r2SCAN-L predicts that tetragonal hafnium niobium antimonide Hf$_{2}$NbSb in P4/mmm has a density of states within about 0.4 eV of the Fermi energy of 0.670 states/eV per atom.
r²SCAN predicts that Ga substituting for Ge (4-fold site) in Sr2MgRh4Ge3 in C222 (1 in 9) has a density of states within about 0.4 eV of the Fermi energy of 0.388 states/eV per atom.
r2SCAN+D3(BJ) gives tetragonal Y-Zr-Cu compound YZr$_{3}$Cu$_{2}$ in P4mm a density of states within about 0.4 eV of the Fermi energy of 0.845 states/eV per atom.
r²SCAN gives lead substituting for silicon (4-fold site) in orthorhombic lanthanum platinum aluminum silicide La$_{2}$Pt$_{4}$AlSi$_{3}$ in C222 (1 out of 9) a density of states within about 0.4 eV of the Fermi energy of 0.482 states/eV per atom.
PBEsol predicts that tetragonal ordered Ni$_{3}$In$_{0.5}$Ga$_{0.5}$ in P4/mmm has a density of states within about 0.4 eV of the Fermi energy of 1.066 states/eV per atom, a degree of spin polarisation around E$_{F}$ of -26.45 % and a largest on-site spin moment of 0.332 Bohr magnetons.
r²SCAN gives B2 W$_{0.5}$Mo$_{0.5}$ a density of states within about 0.4 eV of the Fermi energy of 0.515 states/eV per atom.
HISS predicts that monoclinic Ta-Bi compound Ta$_{5}$Bi in P2/m has a density of states within about 0.4 eV of the Fermi energy of 0.479 states/eV per atom.
r²SCAN gives hafnium substituting for niobium (8-fold site) in hexagonal pentaniobium trisilicide (with 10% hafnium) a density of states within about 0.4 eV of the Fermi energy of 0.698 states/eV per atom.